DFT results

Crystal & Symmetry & Case & Theory & Approximate percentage of the projected density of states at EF on Ta atoms [%] & Approximate percentage of the projected density of states at EF on Ni atoms [%] \\
\hline
tantalum & #229 & randomly distributed Ni_Ta substitutional defects, 3.0 for every 100 atomic sites of the perfect crystal & r2SCAN on PBEsol geometries & 98 & 2 \\